{"formula": "gaseous YPhCl2", "case": "name: dichloro(phenyl)yttrium", "xc": "ωB97M-V without VV10//ωB97X-D3(BJ)", "μ [D]": 3.54}
{"formula": "reaction Ru(CH2CHCH2)2(cod)* → Ru(CH2CHCH2)(CH2CHCH)(cod)* + H* on Ru(0001) precovered with 7.5 NH per nm²", "case": "1.59 nm² cell, cod: 1,5-cyclooctadiene", "xc": "harmonic transition-state theory on rev-vdW-DF2", "remark": "this method missed its lab check on clean surfaces' barriers; the layer has a lower arrangement that the search missed; may be too fast, as any rise to the separated fragments isn't counted", "log10 of the rate constant of the forward reaction in s⁻¹ at 200 °C": 12.5, "log10 of the rate constant of the forward reaction in s⁻¹ at 300 °C": 12.5, "log10 of the rate constant of the forward reaction in s⁻¹ at 400 °C": 12.5}
{"formula": "gaseous CH2FCN", "case": "name: fluoroacetonitrile", "xc": "binary-encounter-Bethe (BEB) theory on G0W0 levels//ωB97X-D3(BJ)", "remark": "not checked against measurements", "electron-impact ionization rate constant (Maxwellian EEDF, T_e = 2 eV) [m³/s]": 3.8e-17, "electron-impact ionization rate constant (Maxwellian EEDF, T_e = 3 eV) [m³/s]": 5.1e-16, "electron-impact ionization rate constant (Maxwellian EEDF, T_e = 5 eV) [m³/s]": 4.9e-15, "electron-impact ionization rate constant (Maxwellian EEDF, T_e = 10 eV) [m³/s]": 3.3e-14}
{"formula": "step SiCl2OH* → SiCl2* + OH* on the tetragonal polymorph of MoSi2, (110) facet, Mo/Si-terminated", "xc": "harmonic transition-state theory on rev-vdW-DF2", "remark": "this method missed its lab check on barriers", "log10 of the site-normalized backward rate constant in s⁻¹ at unit coverages, 300 °C": 10.7}